| Crystal | Case | Method | Remark | log10 of the net turnover frequency in s⁻¹ at 150 °C, neglecting competing reactions | log10 of the net turnover frequency in s⁻¹ at 250 °C, neglecting competing reactions | log10 of the net turnover frequency in s⁻¹ at 350 °C, neglecting competing reactions |
|---|---|---|---|---|---|---|
| amorphous SiO2 with 4.1×10¹⁴ OH/cm² | reaction O-H* + GaCl3 → O-GaCl2* + HCl at a full inhibitor layer of (dimethylamino)trimethylsilane (bound by SiMe3(NMe2) + H* → SiC3H9* + C2H7N; 2.8 per nm²), at a gas pressure of 10 Pa, in a 1.45 nm² simulation cell | transition-state theory on HSE06-D3(BJ)//r²SCAN+rVV10 | not checked against measurements; includes a rearrangement of the surface; one patch of a glass that a learned potential made; the slab has a lower form; with estimated vibrations | -3.6 | -3.1 | -2.7 |